According to LAK on r2SCAN geometries, an O atom (bonded to 2 In and 2 Zn; 3.78 Å from the defect) at an O vacancy holding one H (charge -1; as H on metal; the missing O was bonded to 1 In and 2 Zn; nearest metals In at 1.7 Å, Zn at 1.8 Å, Zn at 1.9 Å, Zn at 2.5 Å and Zn at 3.2 Å) in amorphous InGaZnO4 of low density (5.24 g/cm³) (remark: such values missed their lab check; a learned potential made the glass; metals trap two of the electrons, and in HSE06 such forms are almost never as stable as charge +1) has a quadrupole coupling C_Q of ¹⁷O of 0.94 MHz.